According to PBEsol, W substituting for Ta in M'-YTaO4 (on 1 of 4 sublattice sites) has a net spin moment of the cell of 1 μB and a largest spin moment on one atom of 0.682 μB.